First-principles data

| crystal | symmetry | system | method | remark | result | observed |
|---|---|---|---|---|---|---|
| herzenbergite (SnS) | - | - | MS2 | - | formation energy -0.45 eV/atom | formation enthalpy = -23 kcal/mol |
| P-62m TaN(11-20) deposited on I4/m Nb5Te4(110) | - | - | r2SCAN+rVV10 | - | contact potential 1.20 eV | - |
| HfZrSi2O8 | I-4m2 | - | DFT (r2SCAN) | - | hole polaron mass 8.4 m_e | - |
| HfNi3Pt4 | I4/mmm | - | r2SCAN + spin-orbit coupling | - | orbital moments (spins along c, Hf) -0.012 μB; orbital moments (spins along c, Pt) 0.044 μB; orbital moments (spins along a, Pt) 0.046 μB | - |
| Ia-3 Gd2O3(110) deposited on R3c LiTaO3(11-20) | - | - | r2SCAN+rVV10 | - | interface dipole -1.71 eV | - |
| P3221 SiO2(01-11) deposited on Pnma GeS(100) | - | - | r2SCAN+rVV10 | - | work of separation 0.43 J/m² | - |
| K4UO5 | P-1 | - | r2SCAN + spin-orbit coupling | The holes are so heavy that they may hop rather than move in bands, which the calculation assumes | undoped conductivity over relaxation time (best conducting, 900 K) 5.3e-06 ×10¹⁸ per Ω m s; undoped conductivity over relaxation time (second, 900 K) 1.8e-06 ×10¹⁸ per Ω m s; undoped conductivity over relaxation time (third, 900 K) 1.1e-06 ×10¹⁸ per Ω m s | - |
| MgTi2O2(PO4)2 | P21/c | Ti-on-Mg antisite defect (Ti_Mg) | r2SCAN with HSE06 band edges | further charges may be stable | unpaired electrons (charge 0) 2 | - |